Computed values

| compound | case | theory | remark | core-level Ta 4f7/2 binding energy (from the Fermi level, calibrated to one measured line) [eV] | core-level Ta 4f7/2 binding-energy shift (relative to the substrate's own line) [eV] | initial-state part of the Ta 4f7/2 shift (relative to the substrate's own line) [eV] | final-state (screening) part of the Ta 4f7/2 shift (relative to the substrate's own line) [eV] |
|---|---|---|---|---|---|---|---|
| bare Ta(110) | surface Ta atom (bonded to H and 10 Ta, and to Si of the adsorbate; level with the adsorbate-free surface's top heavy atom) beside reacted SiHCl3 (split into ClSi (on Ta), H (on Ta) and 2 × Cl (on Ta)), coverage 0.81 per nm² | r2SCAN ΔSCF on r2SCAN+rVV10 geometries | its lab check passed, but had no case like this; other products may be lower | 21.82 | 0.25 | 0.23 | 0.02 |